* tetragonal Y₂BiO₂ (space group I4/mmm, No. 139): DFT (r2SCAN) optical transmission window width above the lowest-energy plasmon 0.42 eV, hyperbolic window width ΔE 1.97 eV, CIELAB chroma 48, color coordinate L* 70, a* (redness/greenness) 25, CIE 1976 colour parameter b* 41
* monoclinic Ga₁₁SiO₁₈ (space group Cm, No. 8): DFT (r2SCAN) optical transmission window width above the lowest-energy plasmon 4.56 eV, hyperbolic window width ΔE 0.00 eV, CIELAB chroma 12, color coordinate L* 23, a* (redness/greenness) -4, CIE 1976 colour parameter b* -11
* cubic In₃GeO₆ (space group Ia3̄, No. 206): r²SCAN+rVV10 optical transmission window width above the lowest-energy plasmon 2.98 eV, hyperbolic window width ΔE 0.00 eV, CIELAB chroma 20, color coordinate L* 16, a* (redness/greenness) 8, CIE 1976 colour parameter b* -18
* cubic SrCaNi₂H₆ (space group Fm3̄m, No. 225): DFT (r2SCAN) optical transmission window width above the lowest-energy plasmon 0.09 eV, hyperbolic window width ΔE 0.00 eV, CIELAB chroma 20, color coordinate L* 42, a* (redness/greenness) 1, CIE 1976 colour parameter b* -20
* tetragonal Li₄MgZr₁₅N₂₀ (space group I4/m, No. 87): DFT (r2SCAN) optical transmission window width above the lowest-energy plasmon 0.30 eV, hyperbolic window width ΔE 0.29 eV, CIELAB chroma 17, color coordinate L* 47, a* (redness/greenness) -3, CIE 1976 colour parameter b* -17
* trigonal Mg₆Ti₃O₅N₄ (space group P3̄m1, No. 164): DFT (r2SCAN) optical transmission window width above the lowest-energy plasmon 0.38 eV, hyperbolic window width ΔE 0.69 eV, CIELAB chroma 16, color coordinate L* 35, a* (redness/greenness) 0.00, CIE 1976 colour parameter b* -16
* trigonal KY₂S₃ (space group P3̄m1, No. 164): DFT (r2SCAN) optical transmission window width above the lowest-energy plasmon 0.05 eV, hyperbolic window width ΔE 1.02 eV, CIELAB chroma 28, color coordinate L* 53, a* (redness/greenness) 8, CIE 1976 colour parameter b* 27
* cubic Na₄Li₈Sn₃Sb (space group Pm3̄m, No. 221): DFT (r2SCAN) optical transmission window width above the lowest-energy plasmon 0.67 eV, hyperbolic window width ΔE 0.00 eV, CIELAB chroma 29, color coordinate L* 44, a* (redness/greenness) -6, CIE 1976 colour parameter b* -29
* orthorhombic KLiBa₂Ag₂Te₆ (space group Pmmn, No. 59): r²SCAN+rVV10 optical transmission window width above the lowest-energy plasmon 0.39 eV, hyperbolic window width ΔE 1.75 eV, CIELAB chroma 37, color coordinate L* 50, a* (redness/greenness) 37, CIE 1976 colour parameter b* -1
* Ca11Bi2O11 (space group I4/mmm): DFT (r2SCAN) optical transmission window width above the lowest-energy plasmon 2.13 eV, hyperbolic window width ΔE 2.27 eV, CIELAB chroma 54, color coordinate L* 83, a* (redness/greenness) -14, CIE 1976 colour parameter b* 53
* monoclinic LiHf₄Te₈ (space group C2/m, No. 12): r²SCAN+rVV10 optical transmission window width above the lowest-energy plasmon 0.11 eV, hyperbolic window width ΔE 0.34 eV, CIELAB chroma 22, color coordinate L* 69, a* (redness/greenness) 0.00, CIE 1976 colour parameter b* 22
* rhombohedral CuZnS₂ (space group R3m, No. 160): DFT (r2SCAN) optical transmission window width above the lowest-energy plasmon 0.00 eV, hyperbolic window width ΔE 0.68 eV, CIELAB chroma 9, color coordinate L* 49, a* (redness/greenness) -1, CIE 1976 colour parameter b* -9
* cubic AlSi₇C₈ (space group F4̄3m, No. 216): DFT (r2SCAN) optical transmission window width above the lowest-energy plasmon 0.00 eV, hyperbolic window width ΔE 0.00 eV, CIELAB chroma 12, color coordinate L* 39, a* (redness/greenness) -5, CIE 1976 colour parameter b* -11
* BaSr8La3O12 (space group P4/mmm): DFT (r2SCAN) optical transmission window width above the lowest-energy plasmon 0.21 eV, hyperbolic window width ΔE 0.00 eV, CIELAB chroma 23, color coordinate L* 30, a* (redness/greenness) -2, CIE 1976 colour parameter b* 23
* trigonal Ag₆Al₇O₁₂ (space group P3̄1m, No. 162): DFT (r2SCAN) optical transmission window width above the lowest-energy plasmon 0.50 eV, hyperbolic window width ΔE 1.14 eV, CIELAB chroma 7, color coordinate L* 44, a* (redness/greenness) -4, CIE 1976 colour parameter b* -6
* tetragonal Sr₂TaO₄ (space group I4/mmm, No. 139): DFT (r2SCAN) optical transmission window width above the lowest-energy plasmon 2.96 eV, hyperbolic window width ΔE 0.24 eV, CIELAB chroma 32, color coordinate L* 38, a* (redness/greenness) 28, CIE 1976 colour parameter b* 16
* tetragonal SFMO (space group I4/m, No. 87): DFT (r2SCAN) optical transmission window width above the lowest-energy plasmon 2.10 eV, hyperbolic window width ΔE 0.00 eV, CIELAB chroma 6, color coordinate L* 43, a* (redness/greenness) -3, CIE 1976 colour parameter b* -4
* MgZrTi2N4 (space group P4/mmm): DFT (r2SCAN) optical transmission window width above the lowest-energy plasmon 0.00 eV, hyperbolic window width ΔE 0.00 eV, CIELAB chroma 16, color coordinate L* 47, a* (redness/greenness) -7, CIE 1976 colour parameter b* -15
* tetragonal PtAuAl₄ (space group P4/mmm, No. 123): DFT (r2SCAN) optical transmission window width above the lowest-energy plasmon 0.00 eV, hyperbolic window width ΔE 0.00 eV, CIELAB chroma 50, color coordinate L* 92, a* (redness/greenness) -12, CIE 1976 colour parameter b* 49
* orthorhombic Li₃MgHf₈Zr₄N₁₆ (space group Fmm2, No. 42): DFT (r2SCAN) optical transmission window width above the lowest-energy plasmon 0.86 eV, hyperbolic window width ΔE 0.39 eV, CIELAB chroma 25, color coordinate L* 48, a* (redness/greenness) 25, CIE 1976 colour parameter b* -2